DFT results

| crystal | symmetry | functional | ΔHf [eV/atom] |
|---|---|---|---|
| PdY3Ba | Pm-3m, No. 221 | LDA | -0.19 |
| Sc5C | R-3m, No. 166 | HSE | -0.27 |